Computed values

PET-OMat-S+D3(BJ) (machine-learned potential) gives Cu3Al2GaSe6 in C2 a volume per atom of 20.1 Å3/atom.
vdW-DF3-opt1 predicts that Mg₄Hg₃S₆Se in R3m has a volume per atom of 24.4 Å3/atom.
PET-OMat-S (machine-learned potential) gives Cd₃Hg₂S₄Se in I-4m2 a volume per atom of 27.2 Å3/atom.
PBEsol gives RhCo₃Ni₂Ga₆ in I4/mmm a volume per atom of 12.0 Å3/atom.
r2SCAN gives Ag2CdGeSSe3 in Amm2 a volume per atom of 25.5 Å3/atom.
HSE06 predicts that CsRbPdC₂ in P3m1 has a volume per atom of 28.4 Å3/atom.
r2SCAN gives NaSrSb in P63/mmc (+1% uniaxial strain along [1-100]) a volume per atom of 32.0 Å3/atom.
MACE-MPA-0 (machine-learned potential) predicts that Ta₃W₂Mo₃ in Immm (under uniaxial strain of +2.4% in the [010] direction) has a volume per atom of 16.8 Å3/atom.